formula & space group & system & method & E_g (r2SCAN+U starting point of G0W0) [eV] \\
\hline
FeBaTeO6 & P312 & start: r²SCAN+U & DFT (r²SCAN+U) & 0.46 \\